Computed values

Calculations on tetragonal PbBa₄O₅ (space group I4, tetragonal) (under biaxial strain of +1% in the (001) plane) with PET-OMat-S (machine-learned potential) yield an average volume per atom of 21.8 A^3/atom.